Simulation summary

| compound | symmetry | theory | result |
|---|---|---|---|
| Br6CsMgU | P-31c | r²SCAN+U | volume 41.5 Å³/atom |
| InNi6Zn | P4/mmm | r²SCAN | reflectance (450 nm) 58 %; reflectance (550 nm) 66 %; reflectance (633 nm) 69 %; reflectance (650 nm) 68 % |
| C10H16N2S4 | P-1 | HSE | calculated least direct gap 4.04 eV; calculated band gap with spin-orbit coupling 4.02 eV |
| RbZnUTe3 | P21/m | r²SCAN+rVV10 | net moment 0.50 μB/atom |